Calculated properties

| Compound | Space group | System | Method | Remark | Result |
|---|---|---|---|---|---|
| HgZnAs2 | P42/m | - | hybrid DFT (HSE06) | - | theoretical direct gap Eg^dir 0.92 eV; theoretical E_gap with SO coupling 0.92 eV |
| tetragonal Ni3CuAl4 | P4/mmm | (110) face, spin-unpolarized | DFT (r2SCAN) | - | E_surf 1.60 J m-2 |
| tetragonal Fe4Mo3O14 | P4_2/mnm | - | r2SCAN+U | - | ΔHf -1.79 eV per atom |
| orthorhombic InGe3N5 | P2_12_12_1 | - | DFT (r2SCAN) | - | ΔHf -0.09 eV per atom |
| orthorhombic RuReO4 | Pnc2 | - | DFT (r2SCAN) | - | D_calc 9.42 g/cm³; decomposition energy ΔEd (compound minus competing phases) 45 meV per atom; cohesion energy 5.63 eV per atom; density of states at the Fermi level 0.17 per eV per atom |
| cubic MnThN3 | Pm-3m | (210) face | DFT-PBEsol | perhaps lowered by a distortion | E_surf 0.78 J m-2 |
| cubic Ti8VCr3Sn4 | P-43m | - | DFT (r2SCAN) | - | ΔHf -0.28 eV per atom |
| Ag2Co(SO4)F3 | P1 | - | DFT (r2SCAN) | - | ΔHf -1.39 eV per atom |